DFT results

Task: estimate the PBEsol result for InGaAl3B3N8 in Pm (remark: doubtful: the cell and its end members may not have kept one structure).
Answer: formation energy referenced to the Pm phases of Ga2Al3B3N8 and In2Al3B3N8 13.07 meV/atom